Calculated properties

Sn2S3Te, sheet | DFT-LDA | ionisation energy 6.2 eV
CrN (I4/m, no. 87) | SevenNet-l3i5 (machine-learned potential) | ΔH<sub>f</sub> -0.5 eV/atom [measured: CrN (fcc, Fm-3m): formation enthalpy -123.5 kJ/mol (298 K)]
LaNiSb (P6<sub>3</sub>/mmc, no. 194), lead incorporated on the antimony sublattice (Pb<sub>Sb</sub>), 1 out of 8 | PET-OMat-S (machine-learned potential) | substitution energy 1.6 eV
TiRhCoZn (F-43m, no. 216) | r²SCAN+rVV10 | atomic volume 13 Å³/atom
SrO2 (Cmcm), (100) surface, 10.3 Å film | DFT-LDA | E<sub>vac</sub> − E<sub>CBM</sub> 1.1 eV
Ta<sub>6</sub>Ru<sub>5</sub>Rh, slab model of the (100) surface, t<sub>film</sub> ≈ 12 Å, surface ∥ parent {110}_tet | HSE03 | near-Fermi-level density of states (DOS, window half-width ≈ 0.2 eV) 0.698 states/eV per atom
A15 Mo<sub>3</sub>Sn, beryllium incorporated on the tin sublattice (Be<sub>Sn</sub>), 1 out of 8 | r2SCAN meta-GGA | near-Fermi-level density of states (DOS, window half-width ≈ 0.4 eV) 0.527 states/eV per atom
LaNi<sub>2</sub>Al<sub>3</sub> (P6/mmm, no. 191), strontium incorporated on the lanthanum sublattice (Sr<sub>La</sub>), 1 out of 9 | r2SCAN meta-GGA | substitution energy 1.3 eV